DFT results

Ga dangling bond (back-bonds to two As and one O) near Al$_{2}$O$_{3}$ on In$_{0.5}$Ga$_{0.5}$As(001) with a cation-terminated surface, 0.3 Å into the In0.5Ga0.5As from interface 2, the lower cation-terminated (001) face of In0.5Ga0.5As against Al2O3 | r²SCAN (remark: one site in one model; one charge is only metastable; the same calculation in HSE06 failed its lab check on Si and SiC) | ε(+1/0) − E$_{VBM}$, In$_{0.5}$Ga$_{0.5}$As 0.87 eV